DFT results

With ωB97X-D3(BJ), we obtain for the gas-phase proton-transfer reaction IrCl(CO)3 + HI → IrI(CO)3 + HCl a Ir-Cl distance (reacting bond in the first reactant) of 2.33 Å, a Ir-Cl Mayer bond order (reacting bond in the first reactant) of 0.75, a Hirshfeld charge on the Ir in the first reactant of 0.00 e, a H-I distance (reacting bond in the second reactant) of 1.61 Å and a H-I Mayer bond order (reacting bond in the second reactant) of 0.99.
With ωB97X-D3(BJ), we obtain for the IrHCl2···Al(CH3)2Cl product complex formed by gas-phase ligand exchange between IrCl3 and AlH(CH3)2 (spin triplet) a Ir-Cl distance (bond that the reaction breaks) of 2.65 Å, a Ir-Cl Mayer bond order (bond that the reaction breaks) of 0.17, a Al-H distance (bond that the reaction breaks) of 3.64 Å, a Al-H Mayer bond order (bond that the reaction breaks) of 0.00, a Ir-H distance (bond that the reaction forms) of 1.55 Å and a Ir-H Mayer bond order (bond that the reaction forms) of 0.97.
Calculations on the TS of the protolysis IrCl3(g) + HN(CH3)2(g) → Ir(N(CH3)2)Cl2(g) + HCl(g) (triplet PES) with ωB97X-D3(BJ) yield a Ir-Cl distance (breaking bond) of 2.52 Å, a Ir-Cl Mayer bond order (breaking bond) of 0.38, a H-N distance (breaking bond) of 1.85 Å, a H-N Mayer bond order (breaking bond) of 0.09, a Ir-N distance (forming bond) of 1.93 Å and a Ir-N Mayer bond order (forming bond) of 0.97.